Q: What does r2SCAN+rVV10 give for a surface Ta atom (bonded to 14 Ta; 2.2 Å below the surface's top heavy atom; one of 16 alike) of adsorbate-free Ta(110)?
A: The shortest bond length Ta-Ta is 2.78 Å and the longest bond length Ta-Ta is 3.29 Å.